Simulation summary

## clean (111)-oriented nickel surface, recoil ejection of Ni from the surface, 6.479 eV of kinetic energy imparted along the outward normal to the outermost Ni, bound to the surface by 9 Ni–Ni bonds, 0.62 nm² supercell at 0 K, one MD run
r2SCAN molecular dynamics results
attractive force drawing Ni back to the surface after 12.95 fs: 1.95 eV/Å
attractive force drawing Ni back to the surface after 23.6 fs: 1.75 eV/Å
attractive force drawing Ni back to the surface after 37.53 fs: 2.23 eV/Å
attractive force drawing Ni back to the surface after 50.78 fs: 2.21 eV/Å
attractive force drawing Ni back to the surface after 69.83 fs: 1.76 eV/Å
attractive force drawing Ni back to the surface after 93.97 fs: 1.15 eV/Å